Simulation summary

Calculations on Ta in fcc Cu at the Σ = 11 symmetric tilt boundary, GB plane (332), rotation axis [1-10] (A = 1.20 nm² per solute) with DFT-r2SCAN (remark: not checked against measurements) yield a free-surface segregation energy from a substitutional site in bulk Cu (negative if bound) (solute left where the cleavage finds it) of 0.33 eV.